According to HISS, interstitial H in amorphous InGaZnO4 (mean over sites) (remark: a learned potential made the glass; not checked against measurements; in r2SCAN it would probably ionise first at some sites) has a lowest single-hop barrier (charge -1, H moves among the metals) of 0.86 eV.